Calculated properties

When a surface Al atom (bonded to 6 Ni and 4 Al, and to F of the adsorbate; 0.1 Å above the adsorbate-free surface's top heavy atom; Al-Ni 2.46 to 2.62 Å, Al-Al 2.88 to 3.01 Å, Al-adsorbate F 1.70 Å; one of 2 alike) beside reacted SF6 (split into F3S (on Ni) and 3 × F (on Al)) on clean NiAl(110) slab (θ = 1.08 nm⁻²) is calculated with r²SCAN ΔSCF on r²SCAN+rVV10 geometries (remark: its lab check passed, but had no case like this; its calibration, in a metal, may not carry over; other products may be lower), the core-level Al 2p3/2 binding energy (from the Fermi level, calibrated to one measured line) is 72.77 eV.

We ran HSE06 ΔSCF on r²SCAN+rVV10 geometries on a surface Al atom (bonded to 4 O, and to Br of the adsorbate; 1.4 Å below the adsorbate-free surface's top heavy atom) beside reacted SiBr4 (split into Br3HOSi (with OH from the slab, with no bond to the surface) and Br (on Al)) on a-Al₂O₃ (7.2 OH/nm²) (θ = 0.90 nm⁻²) (remark: its lab check passed, but had no case like this; one small patch, and a learned potential made the glass; the surface is metastable, as it has a lower form; its calibration, in a metal, may not carry over; other products may be lower) and found that its core-level Al 2p3/2 binding energy (from the vacuum level of the adsorbate-free surface, calibrated to one measured line) is 79.70 eV.

When a surface Al atom (bonded to 6 Ru and 3 Al, and to F of the adsorbate; level with the adsorbate-free surface's top heavy atom) beside reacted ClF3 (split into Cl (on Al and Ru), F (on Al and Ru) and 2 × F (on Al)) on bare RuAl(110) (coverage 1.00 per nm²) is calculated with RPBE ΔSCF on r²SCAN+rVV10 geometries (remark: its lab check passed, but had no case like this; its calibration, in a metal, may not carry over; other products may be lower), the core-level Al 2p3/2 binding energy (from the Fermi level, calibrated to one measured line) is 72.35 eV.

When a surface Al atom (bonded to 9 Al, and to Si of the adsorbate; 0.2 Å above the adsorbate-free surface's top heavy atom) beside reacted SiH2Cl2 (split into ClH2Si (on Al) and Cl (on Al)) on bare Al(111) (coverage 0.91 per nm²) is calculated with r²SCAN ΔSCF on r²SCAN+rVV10 geometries (remark: its lab check passed, but had no case like this; other products may be lower), the core-level Al 2p3/2 binding energy (from the Fermi level, calibrated to one measured line) is 72.48 eV, the core-level Al 2p3/2 binding-energy shift (relative to the substrate's own line) is -0.17 eV, the initial-state part of the Al 2p3/2 shift (relative to the substrate's own line) is -0.19 eV and the final-state (screening) part of the Al 2p3/2 shift (relative to the substrate's own line) is 0.02 eV.

When a surface Al atom (bonded to 3 N, and to O of the adsorbate; 0.1 Å above the adsorbate-free surface's top heavy atom) beside reacted MeOH (split into CH3O (on Al) and H (on N)) on clean AlN(101̄0) slab (θ = 1.08 nm⁻²) is calculated with r²SCAN ΔSCF on r²SCAN+rVV10 geometries (remark: its lab check passed, but had no case like this; its calibration, in a metal, may not carry over; other products may be lower), the core-level Al 2p3/2 binding energy (from the vacuum level of the adsorbate-free surface, calibrated to one measured line) is 77.84 eV.

When an Al atom (in C5H13AlO; bonded to 2 C and O, and to F of the surface) of reacted AlMe2(OiPr) (turned into C5H13AlFO (with F from the slab, on Si)) on Si(100)-(2×1), with one F on each dimer atom (coverage 0.85 per nm²) is calculated with HSE06 ΔSCF on r²SCAN+rVV10 geometries (remark: its lab check passed, but had no case like this; its calibration, in a metal, may not carry over; other products may be lower), the core-level Al 2p3/2 binding energy (from the vacuum level of the adsorbate-free surface, calibrated to one measured line) is 79.18 eV.

When an Al atom (bonded to 2 C and Cl, and to Si and Ti of the surface) of intact adsorbed AlMe2Cl on clean C54 TiSi₂(001) surface (θ = 0.64 nm⁻²) is calculated with r²SCAN ΔSCF on r²SCAN+rVV10 geometries (remark: its lab check passed, but had no case like this; the thin slab distorts; the surface is metastable, as it has a lower form; its calibration, in a metal, may not carry over; at best metastable, as a reacted form is lower), the core-level Al 2p3/2 binding energy (from the Fermi level, calibrated to one measured line) is 73.39 eV.

We ran HSE06 ΔSCF on r²SCAN+rVV10 geometries on an Al atom (in C2H6Al; bonded to 2 C, and to 2 O of the surface) of reacted AlMe3 (split into C2H6Al (on O) and CH3 (on Si)) on a-SiO₂ (4.1 OH/nm²) (θ = 0.69 nm⁻²) (remark: its lab check passed, but had no case like this; one small patch, and a learned potential made the glass; the surface is metastable, as it has a lower form; its calibration, in a metal, may not carry over; other products may be lower) and found that its core-level Al 2p3/2 binding energy (from the vacuum level of the adsorbate-free surface, calibrated to one measured line) is 79.07 eV.